Calculated properties

Task: estimate the r2SCAN result for intermetallic SmGa6 (P4/nbm).
Answer: imaginary part of the dielectric constant due to interband transitions at 3 eV 28 and imaginary part of the dielectric constant due to interband transitions at 5 eV 6.3

Task: estimate the r2SCAN result for intermetallic CoNi (R-3m).
Answer: imaginary part of the dielectric constant due to interband transitions at 0.5 eV 25, imaginary part of the dielectric constant due to interband transitions at 0.75 eV 32, imaginary part of the dielectric constant due to interband transitions at 1 eV 39, imaginary part of the dielectric constant due to interband transitions at 1.25 eV 27, imaginary part of the dielectric constant due to interband transitions at 1.5 eV 29 and imaginary part of the dielectric constant due to interband transitions at 2 eV 21

Task: estimate the r2SCAN result for intermetallic LaRhAuSn2 (P4/nmm).
Answer: imaginary part of the dielectric constant due to interband transitions at 0.5 eV 53, imaginary part of the dielectric constant due to interband transitions at 0.75 eV 36, imaginary part of the dielectric constant due to interband transitions at 1 eV 29, imaginary part of the dielectric constant due to interband transitions at 1.25 eV 19, imaginary part of the dielectric constant due to interband transitions at 1.5 eV 16 and imaginary part of the dielectric constant due to interband transitions at 2 eV 13

Q: What does r2SCAN give for the lanthanum magnesium silicide LaMg6Si2 (P4/mmm)?
A: The imaginary part of the dielectric constant due to interband transitions at 3 eV is 12 and the imaginary part of the dielectric constant due to interband transitions at 5 eV is 3.2.

Task: estimate the r2SCAN result for HfMoAg (P4/nmm).
Answer: imaginary part of the dielectric constant due to interband transitions at 3 eV 20 and imaginary part of the dielectric constant due to interband transitions at 5 eV 8.3

Q: What does r2SCAN give for Y4C2SbS (P-6m2)?
A: The imaginary part of the dielectric constant due to interband transitions at 0.5 eV is 19, the imaginary part of the dielectric constant due to interband transitions at 0.75 eV is 11, the imaginary part of the dielectric constant due to interband transitions at 1 eV is 5.7, the imaginary part of the dielectric constant due to interband transitions at 1.25 eV is 9.8, the imaginary part of the dielectric constant due to interband transitions at 1.5 eV is 10 and the imaginary part of the dielectric constant due to interband transitions at 2 eV is 8.2.

Task: estimate the r2SCAN result for LaMg6Cu2 (P4/mmm).
Answer: imaginary part of the dielectric constant due to interband transitions at 0.5 eV 89, imaginary part of the dielectric constant due to interband transitions at 0.75 eV 42, imaginary part of the dielectric constant due to interband transitions at 1 eV 34, imaginary part of the dielectric constant due to interband transitions at 1.25 eV 35, imaginary part of the dielectric constant due to interband transitions at 1.5 eV 26 and imaginary part of the dielectric constant due to interband transitions at 2 eV 18

Q: What does r2SCAN give for intermetallic LaCuSn3 (Cmmm)?
A: The imaginary part of the dielectric constant due to interband transitions at 3 eV is 15 and the imaginary part of the dielectric constant due to interband transitions at 5 eV is 7.7.

Task: estimate the r2SCAN result for the lanthanum rhodium zinc phosphide La2Rh3ZnP4 (P-4m2).
Answer: imaginary part of the dielectric constant due to interband transitions at 0.5 eV 41, imaginary part of the dielectric constant due to interband transitions at 0.75 eV 25, imaginary part of the dielectric constant due to interband transitions at 1 eV 24, imaginary part of the dielectric constant due to interband transitions at 1.25 eV 21, imaginary part of the dielectric constant due to interband transitions at 1.5 eV 16 and imaginary part of the dielectric constant due to interband transitions at 2 eV 13

Q: What does r2SCAN give for ordered In0.6Ga0.4 (P4/mbm)?
A: The imaginary part of the dielectric constant due to interband transitions at 0.5 eV is 216, the imaginary part of the dielectric constant due to interband transitions at 0.75 eV is 161, the imaginary part of the dielectric constant due to interband transitions at 1 eV is 91, the imaginary part of the dielectric constant due to interband transitions at 1.25 eV is 50, the imaginary part of the dielectric constant due to interband transitions at 1.5 eV is 34 and the imaginary part of the dielectric constant due to interband transitions at 2 eV is 18.

Q: What does r2SCAN give for intermetallic NbMnRuIr (F-43m)?
A: The imaginary part of the dielectric constant due to interband transitions at 3 eV is 33 and the imaginary part of the dielectric constant due to interband transitions at 5 eV is 12.

Task: estimate the r2SCAN result for intermetallic SrLa3Au4 (P4/mmm).
Answer: imaginary part of the dielectric constant due to interband transitions at 3 eV 3.4 and imaginary part of the dielectric constant due to interband transitions at 5 eV 8.0

Task: estimate the r2SCAN result for Ru3Ge7 (Im-3m).
Answer: imaginary part of the dielectric constant due to interband transitions at 0.5 eV 58, imaginary part of the dielectric constant due to interband transitions at 0.75 eV 47, imaginary part of the dielectric constant due to interband transitions at 1 eV 41, imaginary part of the dielectric constant due to interband transitions at 1.25 eV 30, imaginary part of the dielectric constant due to interband transitions at 1.5 eV 14 and imaginary part of the dielectric constant due to interband transitions at 2 eV 11

Q: What does r2SCAN+U give for the strontium manganese rhodium oxide Sr2MnRhO6 (I4/m)?
A: The imaginary part of the dielectric constant due to interband transitions at 0.5 eV is 5.3, the imaginary part of the dielectric constant due to interband transitions at 0.75 eV is 7.5, the imaginary part of the dielectric constant due to interband transitions at 1 eV is 4.5, the imaginary part of the dielectric constant due to interband transitions at 1.25 eV is 5.0, the imaginary part of the dielectric constant due to interband transitions at 1.5 eV is 6.4 and the imaginary part of the dielectric constant due to interband transitions at 2 eV is 6.6.

Q: What does r2SCAN give for intermetallic CaLaAu3 (Cmcm)?
A: The imaginary part of the dielectric constant due to interband transitions at 3 eV is 5.3 and the imaginary part of the dielectric constant due to interband transitions at 5 eV is 6.2.

Q: What does r2SCAN give for intermetallic Y4PdAl12 (Im-3m)?
A: The imaginary part of the dielectric constant due to interband transitions at 0.5 eV is 97, the imaginary part of the dielectric constant due to interband transitions at 0.75 eV is 57, the imaginary part of the dielectric constant due to interband transitions at 1 eV is 43, the imaginary part of the dielectric constant due to interband transitions at 1.25 eV is 33, the imaginary part of the dielectric constant due to interband transitions at 1.5 eV is 28 and the imaginary part of the dielectric constant due to interband transitions at 2 eV is 25.